{"compound": "cubic VRh₃(1 1 1)", "space_group": "Pm3̄m", "system": "4.3 Å thick layer", "method": "r2SCAN", "⟨d_NN⟩ [Å]": 2.437, "height difference between the highest and lowest nuclei in the film [Å]": 2.104, "shortest interatomic distance [Å]": 2.437}
{"compound": "tetragonal ZrCuGe(0 0 1)", "space_group": "P4/nmm", "system": "20.0 Å thick layer", "method": "r2SCAN", "⟨d_NN⟩ [Å]": 2.594, "height difference between the highest and lowest nuclei in the film [Å]": 17.50, "shortest interatomic distance [Å]": 2.465}
{"compound": "rhombohedral RbTlI₂(112̄0)", "space_group": "R3m", "system": "12.3 Å thick layer", "method": "HSE06", "⟨d_NN⟩ [Å]": 3.455, "height difference between the highest and lowest nuclei in the film [Å]": 9.975, "shortest interatomic distance [Å]": 3.354}
{"compound": "Zr4N5", "system": "(100) film, about 11 Å thick, with O for the outermost N", "method": "PBEsol", "⟨d_NN⟩ [Å]": 2.091, "thickness excluding van der Waals radii [Å]": 10.07, "separation between a replacement atom and the closest atom in the rest of the thin film [Å]": 2.229}
{"compound": "cubic MgRhSb(1 1 0)", "space_group": "F4̄3m", "system": "13.1 Å thick layer", "method": "r2SCAN", "⟨d_NN⟩ [Å]": 2.623, "height difference between the highest and lowest nuclei in the film [Å]": 10.92, "shortest interatomic distance [Å]": 2.567}
{"compound": "CoCu5Al", "space_group": "I4mm", "system": "(100) surface, 5.2 Å film", "method": "r2SCAN", "⟨d_NN⟩ [Å]": 2.450, "shortest interatomic distance [Å]": 2.377}
{"compound": "trigonal Ga₃N₂P(112̄0)", "space_group": "P3m1", "system": "6.8 Å thick layer", "method": "r2SCAN", "⟨d_NN⟩ [Å]": 1.961, "height difference between the highest and lowest nuclei in the film [Å]": 6.362, "shortest interatomic distance [Å]": 1.850}
{"compound": "orthorhombic FeCo₅Al₆(0 1 0)", "space_group": "Cmmm", "system": "6.0 Å thick layer", "method": "r2SCAN", "⟨d_NN⟩ [Å]": 2.422, "height difference between the highest and lowest nuclei in the film [Å]": 4.299, "shortest interatomic distance [Å]": 2.407}